1. transition state in the aqueous cleavage of the Si-O bond of Si(CH3)3-OSi(OH)3 (a cluster model of a silylated oxide or low-k film) by H2SO4, 3 further explicit waters, etchant at 1 mol/L, its parts already together, direct path with no adduct; at this point: Si-O forms, Si-O breaks and 2 H transfers: B3LYP-D4/C-PCM length of the Si–O bond to the leaving group 1.986 angstrom, modulus of the imaginary frequency ωi 115 1/cm, silicon–oxygen separation along the forming bond 2.183 angstrom, angle between the forming bond and the leaving-group bond 174 deg
2. attack of NH3(aq) that breaks the Si–N bond of Si(NH2)2F-NHSiH3 (a cluster representing silicon nitride), associative pathway, 3 additional explicit waters, etchant concentration 1 mol/L: r2SCAN-D4/SMD//B3LYP-D4 (remark: this method missed its lab check) Gibbs free energy of association of the separated reactants into the reactant complex at 25 °C 22.6 kJ/mol, Gibbs free energy at 25 °C of adduct intermediate Int1 referenced to the infinitely separated reactants 17.3 kJ/mol, ΔG of TS2 vs. separated reactants (H transfer, 25 °C) 14.6 kJ/mol, Gibbs free energy of the second intermediate (adduct) relative to the separated reactants at 25 °C -24.3 kJ/mol, Gibbs free energy of TS3 (Si-N bond formation) relative to the separated reactants at 25 °C 43.1 kJ/mol, G(INT3, adduct) − G(separated reactants) at 25 °C 25.9 kJ/mol
3. aqueous cleavage of the Si-O bond of Si(OSi(OH)3)2F-OSi(OH)3 (a cluster model of SiO2) by HF with H3O⁺, 3 additional explicit water molecules, 1 M preassociated etchant, associative pathway: LC-ωPBE-D3(BJ)/SMD//B3LYP-D4 (remark: this method missed its lab check) Gibbs free energy of association of the separated reactants into the reactant complex at 25 °C 22.9 kJ/mol, ΔG_TS1 referenced to the separate reactants (Si–F bond making and H transfer, T = 25 °C) 71.6 kJ/mol, ΔG(separated reactants → intermediate adduct) at 25 °C 59.7 kJ/mol, ΔG(separated reactants → product complex) at 25 °C 27.9 kJ/mol
4. HfO2 (hafnia) in P2_1/c, tensile loading ∥ [10-1], lateral and shear stresses relaxed, baddeleyite structure, a < b < c, monoclinic angle β = 100°: r2SCAN true tensile stress at 10.4% strain 17.4 GPa, true tensile stress at 11.2% strain 17.1 GPa, true tensile stress at 12.5% strain 12.7 GPa
5. H-covered Ge(110), reaction BCl3(g) + H* → BCl2* + HCl(g) (exchange with a surface group; the two bonds swap partners) at a surface Ge atom, 1.36 nm² cell: transition-state theory on HSE06-D3(BJ)//r2SCAN+rVV10 (remark: not checked against measurements) log10 of the reaction rate per free site in s⁻¹ from the gas at 1 Torr and 300 °C -9.7, log10 of the reaction rate per free site in s⁻¹ from the gas at 1 Torr and 400 °C -7.9, log10 of the reaction rate per free site in s⁻¹ from the gas at 1 Torr and 500 °C -6.6, log10(k/s⁻¹) from the adsorbed state at 300 °C -2.1, log10(k/s⁻¹) from the adsorbed state at 400 °C 0.1, log10(k/s⁻¹) from the adsorbed state at 500 °C 1.7
6. monoclinic zirconium dioxide, Mn hopping between interstitial positions, path: the lowest for long-range travel along one line, charge +3: r2SCAN (remark: a rival form or path lies close; the supercell may bias an open shell's anisotropy; it may have changed its form; not checked against measurements) migration energy at +2% biaxial strain in the (001) plane 2.656 eV
7. α-quartz SiO2 in P3221, interstitial Na, charge 0, spin 1/2, about C1 symmetry, nucleus: O with 2 Si at 1.60 to 1.72 Å and 1 Na at 2.18 Å, 1.72 Å from the atom with the most spin: r2SCAN on HSE06 geometries (remark: this charge is never the stable one; in a test radical the isotropic part was over 25% off the all-electron value) ¹⁷O isotropic hyperfine coupling constant -32.4 MHz, A_dip(¹⁷O) (A∥ = A_iso + 2A_dip) -2.45 MHz
8. 6-atom Co cluster on CH3-covered Si(111) with full coverage of one CH3 on each top-layer Si atom, best structure from the search, no reaction with the substrate: rev-vdW-DF2 (remark: the same calculation in r2SCAN+rVV10 missed its lab check; an atom lies within the surface; includes the cost of raising sunken adatoms to the surface; a larger cell may hold a lower, longer shape; rests on an intact structure that is metastable against reacting with the surface) energy released per atom when isolated adatoms aggregate into the cluster (positive if exothermic) -0.72 eV
9. gas-phase dissociative electron attachment e⁻ + CHF=CF → CHF + CF⁻, parent molecule: 1,2-difluorovinyl radical: ωB97M-V//ωB97X-D3(BJ) (remark: not checked against measurements) thermodynamic threshold energy at 0 K 3.89 eV
10. t-phase Hf0.5Zr0.5O2 (P42/nmc) with 6.25% Gd (cation-site basis) and 1.56% compensating O vacancies (O-site basis), epitaxial constraint: polar phase (111), biaxial strain -3%, orientation of lowest energy for this phase, 1 SQS, Hf15Zr15Gd2O63: r2SCAN+rVV10 (remark: this method missed its lab check; the tetragonal cell is distorted, and is tetragonal only on average) mean static relative permittivity at constant strain 26.5, static κ normal to the film at fixed strain, fourfold axis about 55° off the film normal 26.8, ε_min^S (static, smallest principal value) 19.0, intermediate principal low-frequency dielectric constant at constant strain, ionic plus electronic 26.9, largest principal low-frequency dielectric constant, clamped (fixed strain) 33.7
11. Ru(0001) (clean surface), surface Ru atom (bonded to H and 9 Ru, and to Si of the adsorbate; 0.1 Å above the adsorbate-free surface's top heavy atom; one of 2 alike) beside reacted SiH2Cl2 (split into Cl2Si (on Ru) and 2 × H (on Ru)), adsorbed at a surface density of 0.99 × 10¹⁴ per cm²: r2SCAN ΔSCF on r2SCAN+rVV10 geometries (remark: its lab check passed, but had no case like this; other products may be lower) binding energy Eb of the ruthenium 3d5/2 level with respect to the Fermi energy after calibration to one experimental line 279.64 eV, ΔEB(Ru 3d5/2) relative to the substrate line -0.35 eV, Ru 3d5/2 core-level shift excluding final-state screening, relative to the same line of the substrate -0.40 eV, final-state relaxation term in BE(Ru 3d5/2) − BE(substrate Ru 3d5/2) 0.05 eV
12. shorted metal-ferroelectric-metal structure of Pca2_1 Hf0.5Zr0.5O2(001) with Au(111) as top and bottom electrodes, film thickness 8 cation planes, chemically ordered alloy, face-centered cubic gold strained in-plane to match the film, atomically sharp interfaces, single-domain state, P measured from cubic fluorite: PBEsol with a finer k-mesh on r2SCAN+rVV10 geometries (remark: the same calculation in HSE06 missed its lab check; an electrode reconstructed) electron SBH at the interface on the tail side of the polarization vector 2.59 eV, Φn (P pointing toward the interface) 2.54 eV, hole Schottky barrier height with polarization pointing away from the interface 1.51 eV, Schottky barrier for holes ΦBp (P toward the contact) 1.56 eV
13. gaseous HfOCl, name: chlorooxohafnium: binary-encounter-Bethe (BEB) theory on Hartree-Fock orbitals with an ωB97M-V threshold (remark: not checked against measurements; Hartree-Fock's electronic state may differ from DFT's) maximum total ionisation cross section by electron impact 8.87 Å², electron ionization (EI) cross-section peak energy 72 eV
14. quartz-type germania, Ru_i: DD-RSH-CAM (remark: a lower state may be missing; a further charge may be stable; the carriers may be the host's own; a charge may not be stable; this method missed its lab check) max. stable charge state q 5 e
15. amorphous TiO2 with 4.1 OH/nm², reaction O-H* + Ru(tmm)(CO)3 → O-Ru(CO)3(tmm·H)* (Ru(tmm)(CO)3 = tricarbonyl(trimethylenemethane)ruthenium) at a full inhibitor layer of butanethiol (bound by BuSH + OH* → C4H9S* + H2O; 2.7 per nm²), 1.46 nm² supercell: optB88-vdW//r2SCAN+rVV10 (remark: not checked against measurements; a surface atom is drawn up, over an unknown barrier; one patch of a glass that a learned potential made) ΔE_rxn (separated reactants → adsorbed products) -0.54 eV
16. amorphous In-Ga-O with In:Ga = 1:1, In atom (neighbours O at 2.08, 2.09, 2.21, 2.22, 2.23 and 2.34 Å; nearest metal In at 3.14 Å; 4.95 Å from the defect) at an O vacancy (charge +1; the missing O was bonded to 3 Ga; nearest metals Ga at 1.9 Å, Ga at 2.1 Å, Ga at 2.3 Å, Ga at 3.3 Å and In at 3.4 Å): r2SCAN (remark: not checked against measurements; a learned potential made the glass; the structure isn't a minimum in HSE06; it may ionize in a larger cell; this method's Ga and In couplings were 30 to 70% too small in two measured radicals; the isotropic part lacks core polarization; this form is never the stable one in HSE06) isotropic hyperfine constant A_iso of ¹¹⁵In 119 MHz, ¹¹⁵In HFCC (smallest-magnitude principal component) 115 MHz, principal ¹¹⁵In hyperfine coupling constant of intermediate magnitude 116 MHz, strongest principal hyperfine coupling to the indium-115 nucleus 125 MHz
17. PtAl in P2_13, exactly stoichiometric: r2SCAN + transition-state theory with r2SCAN vibrations (remark: this method missed its lab check on diffusion in compounds; a lower path may exist) Ea(Df.u., 300 °C) for net transport of whole formula units, non-tracer 3.96 eV, base-10 logarithm of the diffusion coefficient for net transport of the compound as whole formula units, non-tracer, in cm²/s, at 100 °C -53.0, base-10 logarithm of the diffusion coefficient for net transport of the compound as whole formula units, non-tracer, in cm²/s, at 300 °C -34.3, base-10 logarithm of the diffusion coefficient for net transport of the compound as whole formula units, non-tracer, in cm²/s, at 400 °C -29.2, pre-exponential factor of the net-transport (non-tracer) diffusion coefficient of whole formula units 3 cm²/s, activation volume ΔV* of the net-transport diffusion coefficient of complete formula units (not a tracer coefficient) 1.01 atomic volumes
18. the gas-phase ligand exchange PtF6 + Al(CH3)3 → Pt(CH3)F5 + Al(CH3)2F: ωB97X-D3(BJ) newly formed Al–F bond distance in product 2 1.67 angstrom, Mayer bond index for the Al-F bond formed in the second product 1.06, Hirshfeld partial charge q(Al) in the second product 0.65 e
19. aqueous-phase [Cr(C2H3O2)(H2O)5]2+, octahedral, quartet, ligand bound by 1 carboxyl O; ligand, in any protonation state: acetate: B3LYP-D4/C-PCM with no outer waters bond distance d(O–H) for the H with the most positive atomic charge 0.974 angstrom, zero-point energy (ZPE) 466.4 kJ/mol, coordination number of Cr 6
20. amorphous form of InGaZnO4, O atom (bonded to 1 In, 1 Ga and 1 Zn; 3.97 Å from the defect) at an O vacancy holding one H (charge +1; as H on metal; the missing O was bonded to 2 In, 1 Ga and 1 Zn; nearest metals In at 2.0 Å, Zn at 2.1 Å, Ga at 2.2 Å, In at 2.8 Å and Zn at 3.2 Å): LAK on r2SCAN geometries (remark: such values missed their lab check; a learned potential made the glass) NQCC C_Q for ¹⁷O 3.97 MHz
21. substitutional vanadium (V on S) in free-standing 1L 2H-MoS2: HSE06 preferred charge state when the Fermi level lies at the middle of the band gap 0.00 e, upper limit of the stable charge-state range 1 e, minimum stable charge state -1 e
22. gas-phase reaction Ru(EtCp)Et(CO)2 → RuEt(CO)2 + EtCp: PBE0-D3(BJ) (remark: not checked against measurements) bond dissociation energy at 298 K (as an enthalpy) 352.8 kJ/mol, reaction entropy ΔSr (298 K, 1 bar) 216 J/(mol K)
23. oxygen vacancy near the interface of (0001)-oriented GaN with Al2O3, 2.7 Å into the amorphous Al2O3 from interface 1, the Ga face, (0001), of GaN against Al2O3, total charge 0, reaction: the O vacancy + H2 → 2 H on its cations: HSE06 (remark: one path at one site in one model; not checked against measurements) saddle-point energy relative to the neutral site and H2 at infinite separation 1.02 eV, final-state energy, EFS, with the bare neutral site and H2 in the gas phase as the energy zero -0.66 eV
24. one manganese atom on an unsupported 1H-MoSe2 monolayer with a pair of selenium vacancies stacked directly above one another in the two faces: rev-vdW-DF2 on r2SCAN+rVV10 geometries (remark: not checked against measurements; the top is a crossing of two electronic states; assumes that the spin changes freely) activation energy for penetration of the sheet from the site where it lands 1.80 eV